DFT results

compound  symmetry  system  method  remark  relaxation energy (charge 0, from the geometry of charge +1) [eV]
zinc-blende GaP  F-43m  Cl on P's site, net spin 1 μB at charge +1 and 0 μB at charge 0  r2SCAN  one charge is never the lowest (negative U); such values missed their lab check  0.41